Calculated properties

LiInMo3O8 [P3m1], In on Li's site by HSE06 (remark: further charges may be stable) => transition level above valence band (+2/+1) 1.86 eV, transition level below conduction band (+2/+1) 0.82 eV
Er2MgSe4 [Fd-3m, cubic], Se_i by r²SCAN+rVV10 with HSE06 band edges (remark: 4f levels left out) => transition level above valence band (+2/+1) 0.01 eV, transition level below conduction band (+2/+1) 2.18 eV, transition level above valence band (+1/0) 0.43 eV, transition level below conduction band (+1/0) 1.76 eV
CaF2 [Fm-3m], vacancy of Ca next to a vacancy of Ca by r2SCAN (remark: the host may rearrange around v_Ca–v_Ca(-1); the host may rearrange around v_Ca–v_Ca(-2)) => transition level above valence band (-1/-2) 0.85 eV
CdInAsS [R3m], Cd vacancy by r²SCAN+rVV10 with HSE06 band edges (remark: further charges may be stable) => transition level above valence band (-1/-2) 0.54 eV, transition level below conduction band (-1/-2) 0.38 eV